At the r2SCAN+rVV10 level, HNMe2 adsorbed on Si0.5Ge0.5(100), with OH on each dimer's Si and H on its Ge, on alternate sides of the row (coverage 0.82 per nm², intact) (remark: one random arrangement of the alloy) shows a surface distortion energy of 0.17 eV, a deformation energy of the adsorbate of 0.01 eV, an interaction energy of adsorbate and substrate frozen in their adsorbed geometries of -1.00 eV and a change in nonlocal dispersion energy on adsorption of -0.19 eV.